r²SCAN with spin–orbit coupling predicts that electrons in Ba3ZnTa2O9 [P-3m1] has a Seebeck coefficient at 300 K and a carrier concentration of 1e+18 cm⁻³ of -495 μV/K, a Seebeck coefficient at 300 K and a carrier concentration of 1e+19 cm⁻³ of -300 μV/K, a Seebeck coefficient at 300 K and a carrier concentration of 1e+20 cm⁻³ of -136 μV/K and a Seebeck coefficient at 300 K and a carrier concentration of 1e+21 cm⁻³ of -79 μV/K.

r²SCAN with spin–orbit coupling gives CB electrons in trigonal Tb₂O₂S [P-3m1, trigonal] a Seebeck coefficient at 300 K and a carrier concentration of 1e+18 cm⁻³ of -497 μV/K, a Seebeck coefficient at 300 K and a carrier concentration of 1e+19 cm⁻³ of -301 μV/K, a Seebeck coefficient at 300 K and a carrier concentration of 1e+20 cm⁻³ of -126 μV/K and a Seebeck coefficient at 300 K and a carrier concentration of 1e+21 cm⁻³ of -35 μV/K.